Simulation summary

[r²SCAN] Ta3VO8 (#8): density of states at the Fermi energy including spin-orbit interaction = 0.08 per eV per atom, cohesion energy calculated with SO coupling = 7.01 eV/atom
[r²SCAN] CoPt3 (#221): density of states at the Fermi energy including spin-orbit interaction = 0.80 per eV per atom, cohesion energy calculated with SO coupling = 5.14 eV/atom
[r²SCAN] rock-salt HfN (Fm-3m): density of states at the Fermi energy including spin-orbit interaction = 0.29 per eV per atom, cohesion energy calculated with SO coupling = 7.28 eV/atom; vs measured: cohesive energy = 371 kcal/mol, or 8.04 eV per atom
[r²SCAN] BiInO2 (P63/mmc): density of states at the Fermi energy including spin-orbit interaction = 0.16 per eV per atom
[r2SCAN+rVV10] tantalum triselenide (#11): density of states at the Fermi energy including spin-orbit interaction = 0.14 per eV per atom
[r2SCAN+rVV10] silver gallium telluride (#115): density of states at the Fermi energy including spin-orbit interaction = 0.006 per eV per atom
[r²SCAN] Ta2Ru (I4/mmm): density of states at the Fermi energy including spin-orbit interaction = 0.71 per eV per atom, cohesion energy calculated with SO coupling = 7.39 eV/atom
[r2SCAN+rVV10] ScTeSe4 (#12): density of states at the Fermi energy including spin-orbit interaction = 0.45 per eV per atom